{"compound": "ordered Cd0.5Zn0.5WO4", "space_group": "P2", "system": "+1.6% biaxial strain in the (100) plane", "method": "PBE0", "theoretical band gap E_g [eV]": 4.98}